Calculated properties

Within PBEsol, ZrTiIr (space group Imma) (-0.5% biaxial strain in the (001) plane) is found to have a density of states N(E) averaged over approximately E_F ± 0.2 eV of 0.804 states/eV per atom, an energy relative to the unstrained structure of 0.773 meV/atom and a mean biaxial stress (tension positive) of -1.319 GPa.
Within r2SCAN, TiPtAl2 (space group No. 123) is found to have a density of states N(E) averaged over approximately E_F ± 0.2 eV of 0.337 states/eV per atom, an average Fermi velocity of 4.414 10⁵ m/s, a shear modulus (VRH average) of 66.56 GPa, an E_Hill of 174.3 GPa, a C11 of 215.6 GPa and a C12 of 107.9 GPa.
ordered Hf0.5Zr0.5Fe2 (space group No. 216) (+2% uniaxial strain along [001], other dimensions held) was studied in LDA, where its energy relative to the unstrained structure equals 1.922 meV/atom and its uniaxial tensile stress (negative in compression) equals 3.580 GPa.
Within HSE06, ordered Cd0.875Hg0.125S0.875Se0.125 (space group No. 160) (+2% uniaxial strain along [0001], other dimensions held) is found to have a calculated direct band gap of 1.027 eV.
Hf2O (space group P-3m1) was studied in r2SCAN, where its E_f equals -1.9 eV/atom.
Ca2Au2Cu3 (space group No. 12) (-2.4% uniaxial strain along [001]) was studied in PBEsol, where its mean atomic volume equals 18 Å³/atom.
TiNbRh6In4 (space group No. 69) was studied in r2SCAN, where its density of states N(E) averaged over approximately E_F ± 0.4 eV equals 0.662 states/eV per atom.
Within MACE-MPA-0 (machine-learned potential), Hf5Se3S (space group No. 8) is found to have a mean atomic volume of 21 Å³/atom.
Within r2SCAN, BaAl4O7 (space group No. 15) (+3.6% uniaxial strain along [001]) is found to have an energy relative to the unstrained structure of 8.938 meV/atom and a uniaxial tensile stress (negative in compression) of 5.974 GPa.
Within PBEsol, Co8Ga (space group No. 139) is found to have a magnetic moment of 1.3 μB/atom.
ordered Sn0.5Ge0.125Si0.375 (space group No. 8) was studied in r2SCAN, where its smallest first-neighbour distance of silicon equals 2.358 Å and its longest center-to-vertex distance in the Si coordination polyhedron equals 2.693 Å.
ordered In0.6Al0.4Sb (space group No. 12) was studied in PBEsol, where its E_f equals 0.0 eV/atom.
Within PBEsol, HfTe (space group I41md) is found to have a calculated band gap of 0.0 eV.
C4H11NO2S (space group No. 31) was studied in rVV10, where its E_f equals -0.4 eV/atom.
CdInGaGeN4 (space group No. 82) (-3% uniaxial strain along [100], other dimensions held) was studied in MACE-MPA-0 (machine-learned potential), where its energy relative to the unstrained structure equals 7.749 meV/atom and its uniaxial tensile stress (negative in compression) equals -6.139 GPa.
Within r2SCAN, Ga7As4Sb3 (space group No. 146) is found to have a direction-averaged hole mass m_h (harmonic mean) of 0.086 m_0, a shear modulus (VRH average) of 41.20 GPa, an E_Hill of 101.5 GPa, a C11 of 124.3 GPa and a C12 of 35.84 GPa.